[r2SCAN+U] KCr4O8 (#87): net spin moment = 0.69 μ_B/atom [experimental value: saturation moment per atom 0.68 μB]
[r2SCAN with HSE06 band edges] Mg2OSe (Pmmn), interstitial Mg, in the growth that favours it most: ΔE_f(q = +2) with the Fermi energy at the VBM = -1.11 eV
[HSE06] ordered In0.875Al0.125P (#216), H at an interstitial site (H_i): (+/-) transition level above the valence band = 1.23 eV, (+/-) transition level below the conduction band = 0.47 eV
[r2SCAN] (101)-oriented MgSe2 surface (#58), top layer Se, then Mg: average surface stress (f_xx + f_yy)/2 (positive in tension) = 1.0 N/m